With DFT (PBEsol), we obtain for a 2D sheet of MoSeTe a mean NN distance of 2.586 Å, a vertical distance between the top and bottom atoms of 3.473 Å, a cell length a of 3.380 Å and an avg. NN distance at the Mo site (6 neighbors) of 2.614 Å.